Simulation summary

| crystal | symmetry | theory | density of states within about 0.4 eV of the Fermi energy [states/eV per atom] |
|---|---|---|---|
| ordered Sn0.5Ge0.5 | C2/m, monoclinic | r2SCAN | 0.040 |